## Ce1 F1 Te1 (space group P4/nmm)
GGA-PBEsol results
density: 7.303 g cm⁻³
average nearest-neighbour interatomic distance: 2.768 Å
cell parameter a: 4.149 Å
lattice parameter c: 7.575 Å
average of the 13 shortest interatomic distances from the Te site: 3.403 Å

## KBa2BiO5 (space group Immm)
HSE results
volume per atom: 19 Å³/atom

## Ir1 Nb3 (space group Pm-3n), +1% uniaxial strain along [111], other dimensions held
PET-OMAD-S (machine-learned potential) results
E_strained − E_unstrained: 1.587 meV atom⁻¹
uniaxial normal stress (compression negative): 2.965 GPa

## Fe2 Pb3 Rh8 Sn1 Zn2 (space group I4/mmm)
HSE results
remark: doubtful: the run may have ended in a false, metastable or unconverged electronic or spin state
mean density of states in a window of roughly ±0.4 eV centred on EF: 0.308 states/eV per atom
spin polarization ratio near the Fermi energy: -33.44 %
largest atomic spin magnetic moment: 3.649 μB

## H8 N2 Pb4 S2 (space group C2/c)
rev-vdW-DF2 results
harmonic mean of the directional hole effective masses: 0.685 m0

## Cr2 Ir1 (space group Cmcm), -3% biaxial strain in the (001) plane
GGA-PBEsol results
remark: doubtful: the average over energy may be far from the value at the Fermi level itself, and can even change the other way
mean density of states in a window of roughly ±0.2 eV centred on EF: 1.145 states/eV per atom

## C10H6Ga2F4N4 (space group C2/m)
rVV10 results
calculated minimum direct band gap: 3.713 eV

## MoNiAg2Al6 (space group Amm2), -2% uniaxial strain along [100]
GGA-PBEsol results
mean density of states in a window of roughly ±0.2 eV centred on EF: 0.338 states/eV per atom
E_strained − E_unstrained: 2.149 meV atom⁻¹
uniaxial normal stress (compression negative): -2.427 GPa